At the DFT-PBEsol level, a (110) slab of MgZnHF3 in Cmcm (t_film = 9.0 Å) shows an EA of 2.52 eV. According to DFT-PBEsol, Ta2W3 in Fmmm has an electronic density of states near the Fermi level (within about 0.2 eV) of 0.562 states/eV per atom.